PET-MAD, by heating in classical dynamics gives PbLu$_5$Y$_6$O$_{18}$ in Pm, #6 (temperature: 1600) a temperature of the first symmetry change of the time-averaged structure in molecular dynamics with a universal interatomic potential of 250 K.